Computed values

Within r²SCAN+rVV10, tetragonal-phase (P4mm) PbZr0.5Ti0.5O3(001) with SrO-terminated SrMoO3(001) top and bottom contacts shorted together (17 cation planes thick, ending in (Zr,Ti)O2, ordered alloy, cubic perovskite SrMoO3 strained to fit the film, abrupt single-domain model, planes counted from the interface that the polarization points away from) (remark: not checked against measurements) is found to have a layer-averaged cation Bader charge (cation layer 1) of 2.45 e, a layer-averaged cation Bader charge (cation layer 2) of 1.40 e, a layer-averaged cation Bader charge (cation layer 3) of 2.47 e, a layer-averaged cation Bader charge (cation layer 4) of 1.40 e, a layer-averaged cation Bader charge (cation layer 5) of 2.47 e and a layer-averaged cation Bader charge (cation layer 6) of 1.40 e.

polar orthorhombic (Pca21) Hf0.5Zr0.5O2 with Y on 6.25% of the cation sites and compensating vacancies on 1.56% of the O sites (stress-free, one quasi-random Hf15Zr15Y2O63 cell, uniform polarization reversal with the polar and spacer layers swapping roles) was studied in DFT-LDA (remark: the same calculation in r2SCAN+rVV10 missed its lab check; real films switch at far lower fields), where its ideal coercive field from the steepest point of the switching energy profile, forward equals 9.9 MV/cm and its backward-switching intrinsic E_c, from the steepest gradient of the energy–polarization path equals 8.2 MV/cm.

Within r²SCAN+rVV10, the reaction P-O + H2O → P-OH + H-O of one molecule with one P-O bond in BPSG oxide with atomic ratios B/Si = 3/14 and P/Si = 2/14 (simulation cell Si28B6P4O75) (in the product state for a representative 1.57 Å P–O bond, attacked P coordinated by 4 O, leaving O by 1 P and 1 Si at 127° to the bond) (remark: the glass is a bond-switching model) is found to have a net Bader charge of the phosphorus atom under attack of 3.77 e, a net atomic charge of the leaving O from Bader analysis of -1.50 e, a Bader charge q of the O from the incoming molecule of -1.44 e and a transferred-H Bader charge of 0.67 e.

Within r²SCAN molecular dynamics, one impact of a neutral 35 eV Ar atom on monoclinic-phase HfO2(-111) without adsorbates (incident along the normal, aimed at a point 0.1 Å from the middle of the widest gap between the top atoms, on a line that passes 0.30 Å from O 2.0 Å below the top and 1.78 Å from Hf 1.5 Å below the top, slab at 0 K, depths below the host's highest atom, negative above it) (remark: one trajectory, not a mean) is found to have a projectile kinetic energy E_k at time 28.9 fs of 11.90 eV, a projectile kinetic energy E_k at time 39.9 fs of 1.78 eV, a projectile kinetic energy E_k at time 83.1 fs of 2.24 eV, a projectile kinetic energy E_k at time 115.8 fs of 4.07 eV, a projectile kinetic energy E_k at time 130.3 fs of 4.26 eV and a projectile kinetic energy E_k at time 158.8 fs of 4.32 eV.

Si2Cl6 on an unpassivated rutile TiO2(110) surface (coverage 0.87 per nm², reacted: split into Si2Cl4 (on O) and 2 × Cl (on Ti), 2 Si-Cl bonds opened) was studied in r²SCAN+rVV10 (remark: not checked against measurements; depends on the slab's thickness; other products may be lower), where its E_ads for reactive adsorption from the gas phase (negative if exothermic) equals -3.23 eV.

Within r²SCAN, an excess Rh atom in non-crystalline HfO2 (in charge state +3, E_F = (E_VBM + E_CBM)/2, averaged over the most favourable site per cell) (remark: not checked against measurements; a learned potential made the glass; the glass settled further in some cells) is found to have a solution energy with bulk rhodium as the reference state of 3.42 eV and a solution energy relative to a free rhodium atom of -1.99 eV.

Within a collision-limit estimate on PBE0-D3(BJ), the gas-phase reaction Si(iBu)F3 → SiF3 + iBu (remark: not checked against measurements) is found to have an upper bound on log10(k∞/s⁻¹) at 200 °C of -23.9, an upper bound on log10(k∞/s⁻¹) at 300 °C of -16.3 and an upper bound on log10(k∞/s⁻¹) at 400 °C of -10.9.

Within optB88-vdW//rev-vdW-DF2, the surface reaction CH3NC(CH3)O(ads) + O(ads) → CH3C(O)NCH2(ads) + OH(ads) on Ir(111) (remark: not checked against measurements) is found to have a reaction energy relative to isolated adsorbed species, without coadsorbate interactions of 0.27 eV.